First-principles data

We ran TM on the (110) surface of FeCoZn (I4mm) (10.1 Å film) and found that its density of states within about 0.2 eV of the Fermi energy is 0.561 states/eV per atom, its near-E_F spin polarization is -37.21 % and its maximum atom-resolved spin moment is 2.763 μB. When the (101) surface of Ta₂Sn (I4/mmm, #139) (9.8 Å film) is calculated with TM, the density of states within about 0.2 eV of the Fermi energy is 0.943 states/eV per atom. When YScInAl (F4̄3m, #216) is calculated with HSE06, the density of states within about 0.2 eV of the Fermi energy is 0.364 states/eV per atom. When the (101) surface of Ir8Pt (I4/mmm) (3.5 Å film) is calculated with r2SCAN, the density of states within about 0.2 eV of the Fermi energy is 1.303 states/eV per atom. We ran PBEsol on Cs₂NaTiCl₆ (Fm3̄m, #225) and found that its density of states within about 0.2 eV of the Fermi energy is 0.734 states/eV per atom, its near-E_F spin polarization is 100 %, its isotropic shear modulus μ (Hill approximation) is 12.81 GPa, its Young's modulus (Voigt–Reuss–Hill average) is 32.40 GPa, its C11 is 44.38 GPa and its C12 is 12.23 GPa. When the (101̄1) surface of Rh₂Pd₃ (R3̄m, #166) (9.4 Å film) is calculated with mBEEF, the density of states within about 0.2 eV of the Fermi energy is 1.499 states/eV per atom. We ran rVV10+SOC on a 2D sheet of MnAsSe₄ (C2/m, #12) (1 layer) and found that its density of states within about 0.2 eV of the Fermi energy is 0.342 states/eV per atom, its maximum atom-resolved spin moment is 2.722 μB and its max. abs. orbital moment on a single atom is 0.031 μB. When the (100) surface of Nb₄Au (C2/m, #12) (20.2 Å film) is calculated with HSEsol, the density of states within about 0.2 eV of the Fermi energy is 0.834 states/eV per atom. We ran r2SCAN on a film with its surfaces parallel to the (110) planes of Ta₃MnRu₂ (about 9 Å thick, with Ti for the outermost Mn) (remark: doubtful) and found that its density of states within about 0.2 eV of the Fermi energy is 0.873 states/eV per atom. When the (110) surface of TiCoAgAl (P4mm, #99) (12.1 Å film) is calculated with r2SCAN, the density of states within about 0.2 eV of the Fermi energy is 0.695 states/eV per atom. We ran r²SCAN+D3(BJ) on a 2D sheet of MoReSe₄ (Pmmn, #59) (2 layers) and found that its density of states within about 0.2 eV of the Fermi energy is 0.462 states/eV per atom. We ran PBEsol on the (112̄0) surface of Nb₄AlC₂As (P6̄m2, #187) (8.0 Å film) and found that its density of states within about 0.2 eV of the Fermi energy is 0.703 states/eV per atom. We ran GAM on the (100) surface of TiMo₆ (Fmmm, #69) (7.8 Å film) and found that its density of states within about 0.2 eV of the Fermi energy is 1.021 states/eV per atom. When the (110) surface of CaScAu₄ (P4/mmm, #123) (10.1 Å film) is calculated with HISS, the density of states within about 0.2 eV of the Fermi energy is 0.408 states/eV per atom. When Zr2Si (I4/mmm) is calculated with r²SCAN+SOC, the density of states within about 0.2 eV of the Fermi energy is 0.571 states/eV per atom. When the (100) surface of V₃C (Pmmn, #59) (4.1 Å film) is calculated with r²SCAN+D3(BJ), the density of states within about 0.2 eV of the Fermi energy is 1.159 states/eV per atom. We ran r²SCAN+D3(BJ)-ATM+SOC on the (112̄0) surface of ScHf₃C₂S₂ (P3m1, #156) (8.4 Å film) and found that its density of states within about 0.2 eV of the Fermi energy is 0.414 states/eV per atom. When the (101̄0) surface of Sc₂Ni₃Si (P6₃/mmc, #194) (4.3 Å film) is calculated with r²SCAN+rVV10, the density of states within about 0.2 eV of the Fermi energy is 0.526 states/eV per atom. We ran r²SCAN+SOC on YHg₃ (P6₃/mmc, #194) and found that its density of states within about 0.2 eV of the Fermi energy is 0.482 states/eV per atom. We ran r²SCAN+rVV10 on the (10-10) surface of ZrNi2Sn (P63/mmc) (11.0 Å film) and found that its density of states within about 0.2 eV of the Fermi energy is 0.747 states/eV per atom. We ran LDA on the (110) surface of TiNiCuAl (F-43m) (4.2 Å film) and found that its density of states within about 0.2 eV of the Fermi energy is 0.813 states/eV per atom. We ran HSE06 on the (10-10) surface of Hf3IrAl3Si2 (P-62m) (5.7 Å film) and found that its density of states within about 0.2 eV of the Fermi energy is 0.304 states/eV per atom. We ran PBEsol on the (101) surface of Mg4NbRh5 (P4/mmm) (12.2 Å film) and found that its density of states within about 0.2 eV of the Fermi energy is 0.676 states/eV per atom. When the (001) surface of WNiSi (Pnma, #62) (13.9 Å film) is calculated with r²SCAN+rVV10, the density of states within about 0.2 eV of the Fermi energy is 0.556 states/eV per atom. We ran PBEsol on the (101̄0) surface of Nb₂Co₃Al (P6₃/mmc, #194) (4.2 Å film) and found that its density of states within about 0.2 eV of the Fermi energy is 1.396 states/eV per atom. When NpIrSn (P-62m) is calculated with optPBE-vdW, the density of states within about 0.2 eV of the Fermi energy is 1.813 states/eV per atom, the near-E_F spin polarization is 81.77 % and the maximum atom-resolved spin moment is 3.421 μB. We ran r2SCAN on the (010) surface of Pd₈AuSn₂ (Immm, #71) (10.8 Å film) and found that its density of states within about 0.2 eV of the Fermi energy is 0.423 states/eV per atom. We ran HSE06 on the (110) surface of Hf₅NbRh₄ (P4/mmm, #123) (4.7 Å film) and found that its density of states within about 0.2 eV of the Fermi energy is 0.617 states/eV per atom. When the (100) surface of Sr2Fe2OSe2F2 (I4/mmm) (6.0 Å film) is calculated with PBEsol, the density of states within about 0.2 eV of the Fermi energy is 0.480 states/eV per atom, the near-E_F spin polarization is -57.81 % and the maximum atom-resolved spin moment is 3.052 μB. We ran PBEsol on the (0001) surface of Fe₂Ni₇ (P3̄1m, #162) (12.0 Å film) and found that its density of states within about 0.2 eV of the Fermi energy is 1.051 states/eV per atom, its near-E_F spin polarization is -69.24 % and its maximum atom-resolved spin moment is 2.645 μB. When SrRuAgP (P4/nmm, #129) is calculated with OFR2, the density of states within about 0.2 eV of the Fermi energy is 0.464 states/eV per atom. When a film with its surfaces parallel to the (101̄0) planes of Ag₂CrO₂ (about 10 Å thick, with Au for the outermost Ag) is calculated with HSE06, the density of states within about 0.2 eV of the Fermi energy is 0.128 states/eV per atom, the near-E_F spin polarization is 37.96 % and the maximum atom-resolved spin moment is 2.558 μB.